Calculated properties

compound; symmetry; theory; G [GPa]; modulus of elasticity [GPa]; Poisson's coefficient ν; crystallographic density D_x [g/cm^3]; bulk modulus (K) [GPa]; universal anisotropy factor A_U
triclinic C₁₅H₁₄N₂O; #2; r²SCAN+rVV10; 5.5; 14.6; 0.32; 1.39; 12.8; 2.4
monoclinic Hf1 Mg1 O6 Y2; #14; r2SCAN; 83.2; 213; 0.28; 6.54; 157; 0.39
orthorhombic Mo2 V1; #63; r2SCAN; 101; 266; 0.32; 9.10; 249; 0.53
monoclinic As6 Y5 Zr1; #12; r2SCAN; 61.7; 150; 0.22; 5.74; 88.8; 0.52